Simulation summary

hcp Mg / PBEsol / density of states N(E) averaged over approximately EF ± 0.4 eV 0.381 states/eV per atom
Ag3Zr6TiHf2 in Cmmm, #65 / MS-PBEl / density of states N(E) averaged over approximately EF ± 0.4 eV 0.853 states/eV per atom
CdZnFe2Ti8 in I4/mmm, #139, [001] axis strained uniaxially by +1.5% / HISS / density of states N(E) averaged over approximately EF ± 0.4 eV 0.471 states/eV per atom / elastic strain energy 0.867 meV atom⁻¹ / σ (uniaxial, tension positive) 1.327 GPa
Pt3NiCo2Sc6 in I4mm, #107 / r2SCAN / density of states N(E) averaged over approximately EF ± 0.4 eV 0.466 states/eV per atom / spin polarization near the Fermi level 20.67 % / highest spin magnetic moment among all atomic sites 1.428 Bohr magnetons
Y6Co4NiPd in I4/mmm / optB86b-vdW / density of states N(E) averaged over approximately EF ± 0.4 eV 0.643 states/eV per atom / spin polarization near the Fermi level -5.42 % / highest spin magnetic moment among all atomic sites 0.851 Bohr magnetons
Ga4In2N3Sb3 in P3m1, #156 / PBEsol / density of states N(E) averaged over approximately EF ± 0.4 eV 0.213 states/eV per atom
Ag2MgSe4 in I4_1/a, #88 / HSE06 (remark: doubtful: the average over energy may be far from the value at the Fermi level itself, and can even change the other way) / density of states N(E) averaged over approximately EF ± 0.4 eV 0.193 states/eV per atom
Ta10PdPt in C2/m / LDA / density of states N(E) averaged over approximately EF ± 0.4 eV 0.882 states/eV per atom